Task: estimate the DFT-r2SCAN result for scandium indium oxide (Sc4In2O9) (space group P-3c1) (at 600 kelvin).
Answer: frequency below which heat is carried in 100 nm grains (50%) 78 cm-1 and frequency below which heat is carried in 100 nm grains (90%) 221 cm-1

Task: estimate the DFT-r2SCAN result for cadmium oxide (CdO) (space group I4/mcm) (at 300 kelvin).
Answer: frequency below which heat is carried in 100 nm grains (50%) 57 cm-1 and frequency below which heat is carried in 100 nm grains (90%) 163 cm-1

Task: estimate the DFT-r2SCAN result for calcium bismuth oxide (CaBiO3) (space group R3) (at 300 kelvin).
Answer: frequency below which heat is carried in 100 nm grains (50%) 56 cm-1 and frequency below which heat is carried in 100 nm grains (90%) 183 cm-1

Task: estimate the DFT-r2SCAN result for CuPtPS2 (space group Cmc21) (at 600 kelvin).
Answer: frequency below which heat is carried in 100 nm grains (50%) 70 cm-1 and frequency below which heat is carried in 100 nm grains (90%) 137 cm-1